[r²SCAN] ReFeNi (No. 156) (remark: not the ground state; doubtful): frequency of the lowest Γ-point optical mode (negative values denote imaginary frequencies) = 55.77 cm^-1
[SevenNet-0 (machine-learned potential)] V2FePd5 (No. 139): frequency of the lowest Γ-point optical mode (negative values denote imaginary frequencies) = -81.59 cm^-1